First-principles data

Crystal & Space group & Case & Method & Distance from the Bi atom to its nearest neighbour, Ge (charge +1) [Å] & Displacement of the Bi atom from the lattice site (charge +1) [Å] & Distance from the Bi atom to its nearest neighbour, Ge (charge 0) [Å] & Displacement of the Bi atom from the lattice site (charge 0) [Å] & Distance from the Bi atom to its nearest neighbour, Ge (charge -1) [Å] & Displacement of the Bi atom from the lattice site (charge -1) [Å] \\
\hline
Ge4SeS3 & P-1, no. 2 & Bi dopant on a Se site, ordered alloy & DD-RSH-CAM & 2.78 & 0.30 & 2.76 & 0.03 & 2.74 & 0.21 \\